{"compound": "reaction Ir(acac)3(g) + 69/2 H2O2(g) → Ir(s) + 15 CO2(g) + 45 H2O(g)", "system": "acac: acetylacetonate", "method": "ωB97M(2) with measured sublimation enthalpies", "remark": "the same calculation in ωB97M-V missed its lab check", "reaction enthalpy at 298 K [eV]": -113.94}
{"compound": "Ni cluster with 5 atoms on Ta(110)", "system": "without surface reaction", "method": "r2SCAN+rVV10", "remark": "this method missed its lab check", "energy of the heaped or upright form less the flat-lying form [eV]": 1.60}
{"compound": "Fe:HfO2 in the non-polar Pbcn phase, with Fe on 6.25% of cation sites and compensating V_O on 1.56% of O sites", "system": "no applied stress, one SQS realization with cell contents Hf30Fe2O63", "method": "r2SCAN+rVV10", "cell volume per cation [Å^3]": 36.14, "net spin magnetization per simulation cell (FM initial moments) [μ_B]": 10}
{"compound": "the reaction Ti(N(CH3)2)2(NH)Cl* → Ti(N(CH3)2)2(HCl)N* on N/Ti-terminated TiN(100)", "method": "optB88-vdW//rev-vdW-DF2", "remark": "this method puts whole depositions too far uphill", "ΔE_rxn (species adsorbed separately) [eV]": 5.12}
{"compound": "cyclo[CH(SiI)CHCHCHCH] adsorbed on Co/Si-terminated CoSi(100)", "method": "rev-vdW-DF2", "d_Si–C of the adsorbed species [Å]": 1.91, "longest intra-adsorbate C-C bond length [Å]": 1.55}
{"compound": "4H-SiC", "space_group": "P6_3mc", "system": "Fe in an interstitial position, total magnetization (μB): 3 for q = +1, 2 for q = 0, metastable minimum for q = 0", "method": "r2SCAN meta-GGA", "remark": "such energies were too low in their lab check", "vertical optical emission energy, conduction band to defect, charge +1 before capture [eV]": 0.79, "optical ionization energy (vertical) for electron detrapping from charge 0 [eV]": 1.65, "Eem for hole capture at q = 0 (vertical, if radiative) [eV]": 0.96, "vertical excitation energy from the VBM to the defect level, initial charge state +1 [eV]": 1.81}
{"compound": "the reaction Sc(Me-amd)Cp2(g) + 3 Al(CH3)3(g) → Al3Sc(s) + 21/5 CpH(g) + 2 HCN(g) + 47/5 H2(g)", "system": "Me-amd: N,N'-dimethylacetamidinate", "method": "r2SCAN+rVV10//rev-vdW-DF2", "remark": "this method missed its lab check, putting depositions too far uphill", "ΔE_elec of reaction [eV]": 12.78, "ΔG_rxn (200 °C, each gas at 1 bar) [eV]": 4.96, "ΔG_rxn (300 °C, each gas at 1 bar) [eV]": 3.71, "ΔG_rxn (400 °C, each gas at 1 bar) [eV]": 2.45}
{"compound": "dissociation of adsorbed Mo(NH2)F2 into adsorbed Mo(NH2)F and F on Mo/N-terminated β-Mo2N(001)", "method": "optB88-vdW//rev-vdW-DF2", "remark": "the same calculation in rev-vdW-DF2 missed its lab check", "Ea from the adsorbed reactant [eV]": 0.40}
{"compound": "the reaction CH3N(CH2)CHCN(CH3)CH3* + O* → CH3N(CH)CHCN(CH3)CH3* + OH* on Co(0001)", "method": "RPBE//rev-vdW-DF2", "remark": "not checked against measurements", "ΔE_rxn (species adsorbed separately) [eV]": 0.20}
{"compound": "AlNiY", "space_group": "P-62m", "system": "relaxed using the r2SCAN functional", "method": "LAK", "areal ballistic conductance for transport normal to the (0001) plane [×10¹⁵ S/m²]": 0.778, "areal ballistic conductance for transport normal to the (10-10) plane [×10¹⁵ S/m²]": 0.444, "areal ballistic conductance for transport normal to the (11-20) plane [×10¹⁵ S/m²]": 0.453, "areal ballistic conductance for transport normal to the (10-11) plane [×10¹⁵ S/m²]": 0.740}
{"compound": "gas-phase reaction As(NEt2)3 → As(NHEt)(NEt2)2 + C2H4", "method": "PBE0-D3(BJ)", "remark": "not checked against measurements", "HTS − H_reactants at 298 K, single step [kJ/mol]": 256.4, "entropy of activation at 298 K and 1 bar (one step) [J/(mol K)]": -1}
{"compound": "amorphous Ga2O3", "system": "O atom (bonded to 3 Ga; 3.25 Å from the defect) at interstitial H (charge -1; as H on metal; nearest metals Ga at 1.6 Å, Ga at 2.3 Å, Ga at 2.6 Å, Ga at 2.7 Å and Ga at 3.1 Å)", "method": "r2SCAN meta-GGA", "remark": "such values missed their lab check; a learned potential made the glass; usually not the lowest form at this charge; includes a lasting rearrangement of the glass", "¹⁷O NMR quadrupolar coupling parameter C_Q [MHz]": 4.85, "EFG tensor asymmetry": 0.60}
{"compound": "gas-phase reaction TiEt(OMe)3 → TiH(OMe)3 + C2H4", "method": "PBE0-D3(BJ)", "remark": "not checked against measurements", "ΔrH(298 K) [kJ/mol]": 138.0, "entropy of reaction, ΔS_rxn (T = 298 K, P = 1 bar) [J/(mol K)]": 142}
{"compound": "H/Ru(0001) (1 ML, fcc hollow)", "system": "surface Ru atom (bonded to 4 H and 9 Ru; 0.1 Å above the adsorbate-free surface's top heavy atom) beside intact adsorbed NH, adsorbed at an areal density of 0.99/nm²", "method": "PBEsol ΔSCF on r2SCAN+rVV10 geometries", "remark": "at best metastable, as a reacted form is lower; a bond of the surface opens", "Fermi-referenced Ru 3d5/2 XPS binding energy calibrated to a single measured peak [eV]": 279.87, "Ru 3d5/2 binding energy shift relative to the substrate peak [eV]": -0.12}
{"compound": "coincidence interface of Si-terminated CoSi2(111) with Ta-terminated WC-type TaN(0001)", "system": "7:12 lattice match, 10.9° rotation, strains of -2.2% and -2.2% in TaN", "method": "r2SCAN meta-GGA", "remark": "not checked against measurements; an idealized interface", "energy per unit area to cleave the CoSi2 just behind its interfacial layer [J m-2]": 2.96}
{"compound": "the Σ43 (335)[1-10] symmetric tilt grain boundary in CsCl-type IrAl", "method": "PBEsol + spin-orbit coupling + Landauer transport", "remark": "the same calculation in r2SCAN missed its lab check on pure metals' clean boundaries; may not be converged", "specific resistance (resistance × area) [fΩ m²]": 4.47, "1 − T̄ (T̄ = mean electron transmission probability) [%]": 57.8, "area-normalized Landauer conductance [×10¹⁵ S/m²]": 0.1294}
{"compound": "an isolated pair of neutral S and Sn atoms", "system": "lowest electronic state found", "method": "scalar-relativistic r2SCAN", "HOMO eigenvalue at an interatomic distance of 0.6 Å [eV]": -2.94, "HOMO eigenvalue at an interatomic distance of 0.7 Å [eV]": -3.33, "HOMO eigenvalue at an interatomic distance of 0.8 Å [eV]": -3.27, "HOMO eigenvalue at an interatomic distance of 0.9 Å [eV]": -3.51, "HOMO eigenvalue at an interatomic distance of 1 Å [eV]": -3.76, "HOMO eigenvalue at an interatomic distance of 1.1 Å [eV]": -4.01}
{"compound": "CrF2(H2O)4⁺ (aq)", "system": "six-coordinate octahedral, total spin 3/2", "method": "B3LYP-D4/C-PCM with no outer waters", "r(O–H) for the most positive H [Å]": 0.973, "vibrational ZPE [kJ/mol]": 273.9, "coordination number of the Cr center": 6}
{"compound": "Ba/Ta co-substituted rutile TiO2 (1 Ba and 2 Ta per 16 f.u., each replacing one Ti)", "system": "minimum-energy configuration among those examined, symmetry P1, at zero applied stress", "method": "r2SCAN+rVV10", "remark": "not checked against measurements; the rutile cell is partly reconstructed; the rutile cell can't hold a distortion that may lower it", "largest oxygen shift from the ideal position [Å]": 0.61}
{"compound": "clean c-TaN(100) substrate, distorted, after SF6 adsorption", "system": "coverage 0.65 per nm², reacted: split into SF2 (on Ta) and 4 × F (on Ta), 4 S-F bonds opened", "method": "vdW-DF2", "remark": "the same calculation in r2SCAN+rVV10 missed its lab check; the clean slab has a lower form in this method; the thin slab distorts; the surface is metastable, as it has a lower form", "reactive adsorption energy relative to the gas-phase molecule (negative = exothermic) [eV]": -12.49}
{"compound": "α-quartz SiO2", "system": "pair made of a Mg dopant on a Si site and a N dopant on an O site, charge -1, spin 1, about C1 symmetry, nucleus: Mg with 3 O at 1.84 to 1.86 Å and 1 N at 2.12 Å, part of the defect, 2.12 Å from the atom with the most spin", "method": "HSE06 hybrid DFT", "remark": "the isotropic part lacks core polarization", "isotropic HFCC of magnesium-25 [MHz]": 1.42, "dipolar hyperfine constant b(²⁵Mg) with A∥ = a + 2b [MHz]": -0.40}
{"compound": "isolated Mo⁰–Hf⁰ atom pair", "system": "lowest potential curve found, separated-atom asymptote set to zero", "method": "scalar-relativistic LDA", "remark": "not checked against measurements; lacks spin-orbit coupling, which matters here", "pair interaction energy at an interatomic distance of 1.8 Å [eV]": -2.435, "pair interaction energy at an interatomic distance of 2 Å [eV]": -4.668, "pair interaction energy at an interatomic distance of 2.2 Å [eV]": -4.801}
{"compound": "gas-phase dissociation MgEtCl⁻ → MgEt + Cl⁻", "method": "ωB97M-V//ωB97X-D3(BJ)", "remark": "not checked against measurements", "0 K dissociation energy [eV]": 1.78}
{"compound": "gas-phase reaction Lu(OMe)3 → LuH(OMe)2 + HCHO", "method": "transition-state theory on ωB97M-V//PBE0-D3(BJ)", "remark": "not checked against measurements; the saddle lies below the separated products", "decadic logarithm of k∞ in s⁻¹ at a temperature of 200 °C": -9.7, "decadic logarithm of k∞ in s⁻¹ at a temperature of 300 °C": -4.8, "decadic logarithm of k∞ in s⁻¹ at a temperature of 400 °C": -1.4}